{"formula": "Li6OsN4", "sg": "P42/nmc", "xc": "r²SCAN", "cohesion energy calculated with SO coupling [eV atom⁻¹]": 3.82}
{"formula": "TmCsO2", "sg": "R-3m", "xc": "r²SCAN shifted to the HSE06 gap", "remark": "4f levels left out", "photon energy at which the direct absorption coefficient reaches 1 μm⁻¹ [eV]": 4.16, "computed optical absorption onset relative to E_g [eV]": 0.27, "photon energy at which the direct absorption coefficient reaches 10 μm⁻¹ [eV]": 6.07, "absorption coefficient at 589 nm from direct transitions [per μm]": 0.00, "theoretical maximum power conversion efficiency of a 0.5 μm thick solar cell from direct absorption [%]": 0.0}
{"formula": "PtPd3Sb2", "sg": "Cmc21", "xc": "r²SCAN", "Pd 4d orbital occupancy per atom": 9.4, "DOS-weighted average of E − E_F over occupied Pd 4d states [eV]": -3.06, "Pt 5d orbital occupancy per atom": 9.1, "DOS-weighted average of E − E_F over occupied Pt 5d states [eV]": -3.69, "Sb 5s orbital occupancy per atom": 1.6, "DOS-weighted average of E − E_F over occupied Sb 5s states [eV]": -10.31}
{"formula": "In3HoDy2Te6", "sg": "C2/m", "xc": "HSE", "remark": "4f levels left out", "computed band-gap energy [eV]": 0.17}
{"formula": "PbAuSb", "sg": "P63mc", "case": "121Sb Mössbauer spectrum", "xc": "r²SCAN+rVV10", "isomeric shift of Sb referred to InSb [mm/s]": -1.15, "Sb quadrupole coupling constant [mm/s]": -0.49, "V_zz at the Sb nucleus [×10²¹ V/m²]": 1.12, "Sb-site field-gradient asymmetry parameter": 0.00}
{"formula": "InRhLi2", "sg": "F-43m", "xc": "r²SCAN", "remark": "metallic, and in good metals electrons carry most of the heat", "Wiedemann–Franz electronic thermal conductivity at 300 K [W/(m·K)]": 89, "bulk-to-shear modulus ratio": 2.92, "longitudinal speed of sound [km s⁻¹]": 4.26, "transverse sound velocity [km s⁻¹]": 2.07, "average elastic wave velocity v_m [km s⁻¹]": 2.32, "Debye temperature [K]": 278, "minimum lattice thermal conductivity [W/(m·K)]": 0.76}
{"formula": "Au3Ca2Si", "sg": "Pmm2", "xc": "r²SCAN", "C11 [GPa]": 63.2, "C12 [GPa]": 42.9, "C13 [GPa]": 46.0, "C22 [GPa]": 163, "C23 [GPa]": 78.4, "C33 [GPa]": 153}
{"formula": "C11H8O4", "sg": "P-1", "xc": "HSE", "computed band-gap energy [eV]": 3.16}